First-principles data

| formula | symmetry | case | functional | shortest He-Si distance [Å] | shortest He-Ir distance [Å] | distance of He from the nearest ideal Si site (a vacated one) [Å] | length of He's hop [Å] |
|---|---|---|---|---|---|---|---|
| IrSi | Pnma | interstitial He (He_i) diffusion, on the way He takes a site of Si and pushes that atom out, at the highest saddle for diffusion in three dimensions, He next to 2 Si and 4 Ir, host Si displaced off the lattice sites | r²SCAN | 2.07 | 2.10 | 1.32 | 2.51 |